{"compound": "α-cristobalite-type SiO2(101) with a surface OCH3 concentration of 4.9 × 10¹⁸ m⁻²", "system": "O atom (in HO2; bonded to H and O; donating an H bond to O) of reacted O2 (turned into HO2 (with H from the slab, on C)), 0.61 nm⁻² coverage", "method": "r2SCAN ΔSCF on r2SCAN+rVV10 geometries", "remark": "not checked against measurements; other products may be lower", "initial-state part of the O 1s shift (relative to O bonded to 2 H in gaseous H2O) [eV]": 0.85}
{"compound": "fluorinated monoclinic HfO2(001), with 7.6 bridging F per nm²", "system": "O atom (bonded to C) of intact adsorbed CO, coverage 0.95 per nm²", "method": "r2SCAN ΔSCF on r2SCAN+rVV10 geometries", "remark": "not checked against measurements; one of several forms of this termination; the surface is metastable, as it has a lower form", "initial-state part of the O 1s shift (relative to O bonded to C in gaseous CO) [eV]": 1.36}
{"compound": "monoclinic ZrO2", "space_group": "P21/c", "system": "La on Zr's site next to Y on Zr's site, charge 0, atom: O with 1 O at 1.50 Å, 2 Zr at 2.13 to 2.82 Å, 1 Y at 2.20 Å and 1 La at 2.57 Å, 2.2 Å from the defect", "method": "r2SCAN ΔSCF", "remark": "such values missed their lab check", "initial-state part of the O 1s shift (relative to the same site in the perfect crystal) [eV]": 3.14}
{"compound": "hydroxylated hexagonal La2O3(0001), with 10.0 OH per nm²", "system": "surface O atom (bonded to H and 2 La, and to Zr of the adsorbate; donating an H bond to O; 0.1 Å below the adsorbate-free surface's top heavy atom) beside the adsorbed product of the step O-H* + O-Zr(C5H5)(NMe2)2* → (O)2Zr(C5H5)(NMe2)* + HNMe2 (earlier: ZrCp(NMe2)3 binds at O-H and loses NMe2 as HNMe2), coverage 0.83 per nm²", "method": "r2SCAN ΔSCF on r2SCAN+rVV10 geometries", "remark": "its lab check passed, but had no case like this; one of several forms of this termination; the surface is metastable, as it has a lower form; the substrate's O line converged slowly; the product may have lower forms", "initial-state part of the O 1s shift (relative to the substrate's own line) [eV]": 1.37}
{"compound": "SiO2 on Si(001) under 1.5% biaxial compression", "system": "O atom (bonded to 2 Si at 1.60 to 1.71 Å with an angle of 140°; 3.0 Å from the defect's centre; 1.8 Å into the amorphous SiO2 from the interface) at interstitial O (charge -1; spin moment 1 μB; 4.1 Å into the amorphous SiO2 from the interface) in a stack", "method": "PBEsol ΔSCF on HSE06 geometries", "remark": "atoms' shifts narrowly missed their lab check; one small model of the interface; includes a wider rearrangement of the stack; atoms move off their sites; a lower structure may be missing; not converged with the cell's size", "initial-state part of the O 1s shift (relative to the same atom without the defect) [eV]": -0.80}
{"compound": "bare TiN(100)", "system": "O atom (bonded to Mo, and to Ti of the surface) of intact adsorbed MoOCl4, coverage 0.86 per nm²", "method": "r2SCAN ΔSCF on r2SCAN+rVV10 geometries", "remark": "not checked against measurements; partly dissociated, with a bond stretched by over 18%; may be in another magnetic state", "initial-state part of the O 1s shift (relative to O bonded to Mo in gaseous MoOCl4, after adding the adsorbate-free surface's work function) [eV]": -4.43}
{"compound": "4H-SiC with SiO2 films on its polar faces", "system": "O atom (bonded to 2 Si at 1.63 to 1.66 Å with an angle of 164°; 3.5 Å from the defect's centre; 1.0 Å into the amorphous SiO2 from the interface at the Si face (0001) of 4H-SiC) at an O vacancy with added F (charge 0; spin moment 1 μB; 1.0 Å into the amorphous SiO2 from the interface at the Si face (0001) of 4H-SiC) in a stack", "method": "PBEsol ΔSCF on HSE06 geometries", "remark": "atoms' shifts narrowly missed their lab check; one small model of the interface", "initial-state part of the O 1s shift (relative to the mean line inside the amorphous SiO2 without the defect) [eV]": 0.26, "final-state (screening) part of the O 1s shift (relative to the mean line inside the amorphous SiO2 without the defect) [eV]": -0.76}
{"compound": "HfO2/SiO2 gate stack on Si0.75Ge0.25(001) biaxially strained to Si", "system": "O atom (bonded to 2 Si at 1.61 to 1.64 Å with an angle of 132°; 4.2 Å from the defect's centre; 0.8 Å into the amorphous SiO2 from the Si0.75Ge0.25/SiO2 interface at the channel's upper face) at a Si vacancy with added 2 H (charge -1; spin moment 1 μB; 2.5 Å into the Si0.75Ge0.25 from the Si0.75Ge0.25/SiO2 interface at the channel's upper face) in a stack", "method": "PBEsol ΔSCF on HSE06 geometries", "remark": "atoms' shifts narrowly missed their lab check; one small model of the interface; the alloy is an ordered stand-in", "initial-state part of the O 1s shift (relative to the same atom without the defect) [eV]": -0.10, "final-state (screening) part of the O 1s shift (relative to the same atom without the defect) [eV]": 0.01}